Simulation summary

Formula	Space group	System	Method	r²SCAN ΔE_ads(O) [eV]
LaCu2Sb2	Cmcm, no. 63	(1 0 0) facet, slab: large	r²SCAN	-2.30